DFT results

With the learned potential PET-MAD (at r2SCAN's structures), we obtain for TaPt₅Si in #123 an E_f (MLIP) of -0.720 eV per atom, a ML-potential energy difference with respect to the mixture or the alternative candidate of 39 meV per atom and a machine-learned force field (MLFF) pressure in the DFT-optimised unit cell of 0.4 GPa.